Simulation summary

## Ta2PtAl3 intermetallic (P63/mmc)
EAM (force field) results
remark: doubtful: it relaxed to a cell whose proportions differ from the given one's by over 8%; without LO-TO splitting
highest zone-center phonon: 426 cm⁻¹

## HgBe3S3Se (R3m)
r2SCAN results
remark: without LO-TO splitting
highest zone-center phonon: 646 cm⁻¹

## Pt3Al (Pm-3m), +0.8% biaxial strain in the (110) plane
HSE06 results
remark: without LO-TO splitting
highest zone-center phonon: 214 cm⁻¹

## In5AlP4Sb2 (P3m1), -0.75% uniaxial strain parallel to [1-100]
SevenNet-l3i5 (machine-learned potential) results
remark: without LO-TO splitting
highest zone-center phonon: 408 cm⁻¹